DFT results

According to r²SCAN, GaCuYLa (space group F-43m, cubic) has an average volume of lanthanum atoms by Bader partitioning of 23.6 Å^3, an average volume of yttrium atoms by Bader partitioning of 17.9 Å^3, an average volume of copper atoms by Bader partitioning of 24.6 Å^3 and an average volume of gallium atoms by Bader partitioning of 30.1 Å^3.

At the r²SCAN level, α-AgGaO2 (space group R-3m) shows an average volume of silver atoms by Bader partitioning of 17.8 Å^3, an average volume of gallium atoms by Bader partitioning of 7.0 Å^3 and an average volume of oxygen atoms by Bader partitioning of 11.5 Å^3.

At the r²SCAN level, Rh2MgB (space group Pmma, orthorhombic) shows an average volume of magnesium atoms by Bader partitioning of 5.6 Å^3, an average volume of rhodium atoms by Bader partitioning of 19.5 Å^3 and an average volume of boron atoms by Bader partitioning of 7.2 Å^3.

According to r²SCAN, Ba3Y2OsO9 (space group P-3m1) has an average volume of barium atoms by Bader partitioning of 23.6 Å^3, an average volume of yttrium atoms by Bader partitioning of 11.8 Å^3, an average volume of osmium atoms by Bader partitioning of 9.9 Å^3 and an average volume of oxygen atoms by Bader partitioning of 14.1 Å^3.

At the r2SCAN+rVV10 level, C6H4FeN3O4S (space group P-1, triclinic) shows an average volume of iron atoms by Bader partitioning of 11.1 Å^3, an average volume of carbon atoms by Bader partitioning of 10.6 Å^3, an average volume of oxygen atoms by Bader partitioning of 16.4 Å^3, an average volume of nitrogen atoms by Bader partitioning of 10.5 Å^3, an average volume of hydrogen atoms by Bader partitioning of 6.1 Å^3 and an average volume of sulfur atoms by Bader partitioning of 24.7 Å^3.

At the r2SCAN+rVV10 level, PaBaTlS4 (space group I4mm, tetragonal) shows an average volume of thallium atoms by Bader partitioning of 33.7 Å^3, an average volume of barium atoms by Bader partitioning of 29.6 Å^3, an average volume of protactinium atoms by Bader partitioning of 18.0 Å^3 and an average volume of sulfur atoms by Bader partitioning of 33.0 Å^3.

At the r²SCAN level, CoCrTi2 (space group P4/mmm, tetragonal) shows an average volume of titanium atoms by Bader partitioning of 10.4 Å^3, an average volume of chromium atoms by Bader partitioning of 16.1 Å^3 and an average volume of cobalt atoms by Bader partitioning of 17.7 Å^3.

According to r²SCAN, Al4NiCa2Ge2 (space group I4/mmm, tetragonal) has an average volume of calcium atoms by Bader partitioning of 14.5 Å^3, an average volume of nickel atoms by Bader partitioning of 31.6 Å^3, an average volume of aluminum atoms by Bader partitioning of 9.2 Å^3 and an average volume of germanium atoms by Bader partitioning of 36.5 Å^3.

At the r²SCAN level, LaB2C (space group Pbam, orthorhombic) shows an average volume of lanthanum atoms by Bader partitioning of 19.8 Å^3, an average volume of boron atoms by Bader partitioning of 7.6 Å^3 and an average volume of carbon atoms by Bader partitioning of 14.3 Å^3.

At the r²SCAN level, Ga4MgO7 (space group C2/c, monoclinic) shows an average volume of magnesium atoms by Bader partitioning of 5.0 Å^3, an average volume of gallium atoms by Bader partitioning of 8.5 Å^3 and an average volume of oxygen atoms by Bader partitioning of 15.4 Å^3.

At the r2SCAN+rVV10 level, C8H14N2O9 (space group P2_1, monoclinic) shows an average volume of carbon atoms by Bader partitioning of 5.6 Å^3, an average volume of hydrogen atoms by Bader partitioning of 3.5 Å^3, an average volume of oxygen atoms by Bader partitioning of 16.0 Å^3 and an average volume of nitrogen atoms by Bader partitioning of 14.5 Å^3.

According to r²SCAN, Ca2IrPt3Ge4 (space group P-4m2) has an average volume of calcium atoms by Bader partitioning of 13.2 Å^3, an average volume of iridium atoms by Bader partitioning of 22.1 Å^3, an average volume of platinum atoms by Bader partitioning of 24.0 Å^3 and an average volume of germanium atoms by Bader partitioning of 15.8 Å^3.